Calculated properties

Q: What does r2SCAN meta-GGA give for Au6Cu2HfPa3 in #191?
A: The cell volume per atom is 19.5 Å³/atom.

Task: estimate the r2SCAN meta-GGA result for Hf5RbN6 in #166.
Answer: cell volume per atom 13.0 Å³/atom